When an O vacancy with added 2 H near the interface of HfO2/SiO2 on Si(001) (model 2) (0.0 Å into the Si from interface 1, the upper (001) face of Si against SiO2) is calculated with TASK (remark: one site in one model; one charge is only metastable; the same calculation in HSE06 missed its lab check), the (+2/0) charge transition level above the Si VBM is -0.58 eV and the (+1/0) charge transition level above the Si VBM is -1.42 eV.
When a Si vacancy with added 2 H near the interface of Si4O5N2 on Si(001) (1.0 Å into the Si from interface 1) is calculated with r2SCAN (remark: one site in one model; one charge is only metastable; includes a wider rearrangement of the stack; the same calculation in HSE06 missed its lab check), the (+2/0) charge transition level above the Si VBM is -0.65 eV, the (+1/0) charge transition level above the Si VBM is -0.69 eV, the (0/-1) charge transition level above the Si VBM is 1.59 eV and the (0/-2) charge transition level above the Si VBM is 1.39 eV.
When a Si vacancy with added 2 H near the interface of HfO2 on Si(001) (3.1 Å into the Si from interface 1, the upper (001) face of Si against HfO2) is calculated with HISS (remark: one site in one model; one charge is only metastable; the same calculation in HSE06 missed its lab check), the (-1/-2) charge transition level above the Si VBM is 1.73 eV.
We ran TASK on interstitial H near the interface of Si2N2O on Si(001) (0.5 Å into the Si from interface 1, bonded to 1 Si at charge +1, bonded to 1 Si at charge -1) (remark: one site in one model; includes a wider rearrangement of the stack; not converged with the cell's size; the same calculation in HSE06 missed its lab check) and found that its (+1/-1) charge transition level above the Si VBM is 0.44 eV.
When an O vacancy with 2 N in place of 2 O beside it near the interface of Al2O3 on Si(001) (0.2 Å deep in a-Al₂O₃ from interface 1 (top (001) surface of Si)) is calculated with HISS (remark: one site in one model; its rebonding leaves an atom further out short of a bond; the same calculation in HSE06 missed its lab check), the (+2/+1) charge transition level above the Si VBM is 0.16 eV.
When a Si DB (O_3 back-bonds) with added S near the SiO₂/Si(110) interface (within non-crystalline SiO₂, 4.3 Å from interface no. 2) is calculated with HSE06 (remark: one site in one model; a lower structure may be missing; this method missed its lab check), the (0/-1) charge transition level above the Si VBM is 0.66 eV.
When near-interface H interstitial in Si₃N₄/Si(111) (d = 2.4 Å into Si from interface 1, 1-fold Si coordination for q = +1, 1-fold for q = -1) is calculated with HSE06 (remark: one site in one model; one charge is only metastable; this method missed its lab check), the (+1/0) charge transition level above the Si VBM is 1.67 eV, the thermodynamic transition level (+1/0), energy below the conduction band minimum of Si is -0.54 eV, the (+1/0) charge transition level above the VBM of amorphous Si₃N₄ is 3.14 eV, the E_C − E_t (+1/0, a-Si₃N₄) is 1.30 eV, the (+1/-1) charge transition level above the Si VBM is 1.29 eV and the thermodynamic transition level (+1/-1), energy below the conduction band minimum of Si is -0.17 eV.